Q: What does the RPA on a reaction (on r²SCAN's orbitals) give for potassium magnesium hydride (K2MgH4) (I4/mmm, No. 139)?
A: The energy to give off H2 by the RPA is 1.25 eV per molecule.

Task: estimate the the RPA on a reaction (on r²SCAN's orbitals) result for nickel hydride (NiH) (Fm-3m, No. 225).
Answer: energy to give off H2 by the RPA -0.29 eV per molecule